rev-vdW-DF2 predicts that the band of the O-H stretch of hydrogen-bonded OH bonded to Si (one mode per cell) at the reacting site after the step O-SiMe3* + AlCl3 → O-AlCl2* + SiMe3Cl (earlier: SiMe3(NMe2) binds at O-H and loses NMe2 as HNMe2) on α-cristobalite SiO$_2$(101) surface with 4.9 single silanol groups per nm² (1.6 nm² cell) (remark: the product may have lower forms) has a mean internuclear distance r of the bonds taking part in the stretch of 0.983 angstrom.